DFT results

Al4Rh2O9 (aluminum rhodium oxide) in P-3c1 / DFT (r2SCAN) / net moment 0.0 μB/atom
AlSiSe in R-3m / r2SCAN+rVV10 / density 3.17 g/cm³ / energy above competing phases -18 meV/atom / cohesive energy 4.33 eV/atom
Au3Zn2CuSi2Te8 in P-4 / r2SCAN's bands fitted to HSE06's (with spin-orbit coupling) / band gap of the bands used, in HSE06 with spin-orbit coupling 0.75 eV
AlCdSbTe in Cc / r2SCAN+rVV10 / density 5.10 g/cm³ / cohesive energy 2.93 eV/atom
TaW2B in Pmmn, (112) surface / DFT (r2SCAN) / work function 4.5 eV
(011)-oriented CdCuBS3 surface in Cc / r2SCAN+rVV10 / surface energy 0.6 J/m2
Mg2Rh2B (magnesium rhodium boride) in Cmce / DFT (r2SCAN) / energy above competing phases 33 meV/atom
K5Sr2O2 (potassium strontium oxide) in P4/mmm / DFT (r2SCAN) / reflectance at 58.4 nm by TDDFT 0.80 % / reflectance at 30.4 nm by TDDFT 0.30 % / depth of absorption at 58.4 nm by TDDFT 29.8 nm / depth of absorption at 30.4 nm by TDDFT 58.3 nm